Computed values

compound, case, theory, remark, ⁷¹Ga C_Q [MHz]
InGaZnO4 in the amorphous phase, "Ga atom (bonded to 4 O; 3.30 Å from the defect) at an O vacancy (charge +2; the missing O was bonded to 2 In and 2 Zn; nearest metals Zn at 2.0 Å, In at 2.2 Å, In at 2.5 Å, Zn at 2.6 Å and Ga at 3.1 Å)", LAK on r²SCAN geometries, such values missed their lab check; a learned potential made the glass; includes a lasting rearrangement of the glass, -14.1